- LaZnPO in P4/nmm: r²SCAN+rVV10 enthalpy of formation -2.12 eV atom⁻¹
- BaGeO₃ in P2₁2₁2₁, (001) facet: the study of adsorption in HSE06+D4 (starting from r²SCAN's structures) HSE06-D4 adsorption energy of OH 2.09 eV
- Sm₂Co₅Ga₂ in R-3m, (0001) facet, spin-restricted: r2SCAN surface formation energy 1.86 J m-2
- B8 AlP, interstitial B (Bᵢ): r2SCAN binding energy Eb of one inserted B atom -1.02 eV, volume occupied by a single inserted B atom 14.6 Å^3, change in total magnetic moment of the cell on adding one B atom 0.00 μ_B
- La₅Sb₃ in P6₃/mcm, (11-20) facet: r²SCAN+rVV10 vacuum work function 2.89 eV
- V2Cr3Si3 in Ibam: r2SCAN enthalpy of formation -0.37 eV atom⁻¹
- Ba₄Sb₄Te₁₁ in Pnnm: r²SCAN+rVV10 enthalpy of formation -0.96 eV atom⁻¹
- CoAu₂O₅ in P-1: r2SCAN enthalpy of formation -0.27 eV atom⁻¹
- Cu2ZnGeTe4 in I-4: r²SCAN+rVV10 specific surface energy of the easiest face in its most favourable termination 0.41 J m-2
- CdZr₃N₂ in P6₃/mmc: r2SCAN enthalpy of formation -1.33 eV atom⁻¹
- Ir₈As₂₃N in Pm, spin-restricted: r2SCAN calculated band gap 0.00 eV
- K2ZnTe2 in Ibam: r²SCAN+rVV10 enthalpy of formation -1.03 eV atom⁻¹
- MnFe₂Co₃ in P4/mmm, double counting: fixed, kelvin: 600: r²SCAN+DMFT at 600 K with a fixed double counting percentage of magnetic-ion-derived states at the poorer edge of the DMFT gap Eg, reported as 0 if Eg is zero or set by a wide band 0.00 %
- Cd2CoBr6 in P-31m, (0001) surface: r²SCAN+rVV10 E_vac − E_VBM 6.92 eV
- BaCu₂Al₃ in Cmcm: r²SCAN+rVV10 enthalpy of formation -0.34 eV atom⁻¹
- Ho5Os2Te2 in Cmcm: r2SCAN G 19 GPa, Young's modulus of elasticity 47 GPa
- cinnabar (HgS) in P3221: r²SCAN+rVV10 density ρ 8.11 g/cm3, energy relative to competing phases -158 meV atom⁻¹, cohesive energy Ec 2.15 eV atom⁻¹; vs expt.: density = 8.1 g/cm³ (alpha, 298 K); HgS (phase not stated): cohesive energy = 398.3 kJ/mol (enthalpy of atomisation at 298 K)
- Fe₂Co₂In in R-3m: r2SCAN density ρ 8.73 g/cm3, energy relative to competing phases 196 meV atom⁻¹, cohesive energy Ec 4.22 eV atom⁻¹, density of states at the Fermi energy 0.55 per eV per atom
- NdZnIn in P6₃/mmc: r2SCAN density ρ 7.34 g/cm3, energy relative to competing phases -18 meV atom⁻¹, density of states at the Fermi energy 0.47 per eV per atom
- Bi₂CuO₄ in P4/ncc, (001) facet: r²SCAN+U E_vac − E_VBM 5.28 eV
- Hg₄SiSe₆ in Cc: r²SCAN+rVV10 G 17 GPa, Young's modulus of elasticity 45 GPa
- Ta₂P₄O₁₅ in P2₁: HSE06 calculated direct band gap 5.85 eV
- HgIn2Se3 in P3m1: r²SCAN+rVV10 net magnetic moment μ 0.00 μB/atom
- Li₃Sr₂Sn₅ in Ibam, (211) facet: r2SCAN (remark: perhaps lowered by a distortion) surface formation energy 0.51 J m-2
- Mn₅Co₆Ga in Cmmm: r2SCAN enthalpy of formation -0.15 eV atom⁻¹
- Li₂CdGe in Fm-3m: r²SCAN+rVV10 density ρ 5.16 g/cm3, energy relative to competing phases 67 meV atom⁻¹, cohesive energy Ec 2.41 eV atom⁻¹, density of states at the Fermi energy 0.31 per eV per atom
- NbWSi in Pnma, (001) facet: r2SCAN surface formation energy 2.57 J m-2
- Y16Zr15TiO56 in R-3m: r2SCAN average volume per atom 13.0 Å³/atom
- Pb2Sn2P3 in R-3m: r²SCAN+rVV10 net magnetic moment μ 0.00 μB/atom
- BaLa₂MgO₅ in Immm: r2SCAN G 56 GPa, Young's modulus of elasticity 145 GPa
- Zn4Te3Se in P-43m, interstitial C: r2SCAN binding energy Eb of one inserted C atom -4.90 eV, volume occupied by a single inserted C atom 16.5 Å^3, change in total magnetic moment of the cell on adding one C atom 2 μ_B
- Pd₂AgAl in Fm-3m: r2SCAN enthalpy of formation -0.51 eV atom⁻¹